Task: estimate the r2SCAN result for F diffusion along the coincidence-site-lattice interface between Rh(111) and β-Si3N4(0001) (25:3 supercell match, relative rotation 30°, with the strain (2% and 2%) applied to Si3N4) (remark: this method missed its lab check; an idealized interface; metastable, as the host can rebuild around the defect).
Answer: energy penalty for interstitial occupancy by F relative to its most stable state there 0.42 eV

Q: What does RPBE give for fluorine diffusion along the CSL heterointerface of W(110) and N-terminated TiN(111) (14:13 supercell match, relative rotation 0.8°, with the strain (0.8% and -2.2%) applied to TiN) (remark: the same calculation in r2SCAN missed its lab check; an idealized interface; metastable, as the host can rebuild around the defect)?
A: The energy penalty for interstitial occupancy by F relative to its most stable state there is 1.51 eV.